Simulation summary

Neutral V_O (next to 1 Ta) in TaPb2ScO6 (space group Amm2, no. 38) (30-atom cell) was studied in PBE0, where its computed widest gap near the Fermi level equals 1.877 eV and its computed gap between filled and empty levels equals 1.693 eV.
Neutral V_W (site 1 of 2) in WN (space group P63/mmc, no. 194) (32-atom cell) was studied in r²SCAN, where its density of states within about 0.4 eV of the Fermi level equals 0.303 states/eV per atom.
Within HSEsol, a (0001) surface slab of SnMgO3 (about 10 Å thick, with Zn for the outermost Mg) is found to have an ionization potential of 8.17 eV.
Within PBEsol, a two-dimensional crystal of Sn2HfTeS4Se (remark: doubtful) is found to have a work function of 5.45 eV.
The (11-20) facet of AlInO3 (space group R3c, no. 161) (5.2 Å film) was studied in PBEsol, where its mean distance to the nearest neighbour equals 1.916 Å, its distance between the film's outermost nuclei equals 4.345 Å and its shortest distance between two atoms equals 1.838 Å.
InAlPAs (space group Cm) was studied in PBEsol, where its lattice constant a equals 7.083 Å, its lattice constant b equals 4.090 Å, its lattice constant c equals 7.062 Å, its density equals 4.266 g/cm³, its mean distance to the nearest neighbour equals 2.431 Å and its mean distance from In to its 4 nearest neighbours equals 2.552 Å.
CoAuSi2 (space group Pmn21) was studied in BLYP, where its density of states within about 0.2 eV of the Fermi level equals 0.344 states/eV per atom.
The (11-20) facet of ZnHgCdTe3 (space group P3m1, no. 156) (6.7 Å film) was studied in HSEsol, where its computed smallest direct gap equals 1.997 eV.